{"compound": "V2N", "space_group": "P-31m", "system": "dissolved Cr, rich limits set by the pure elements or spontaneous vacancies, ignoring other compounds", "method": "r2SCAN", "remark": "this method missed its lab check", "equilibrium activation energy of diffusion by V vacancies, from its most stable site (V-rich) [eV]": 5.02, "equilibrium activation energy of diffusion by V vacancies, from its most stable site (N-rich) [eV]": 3.38}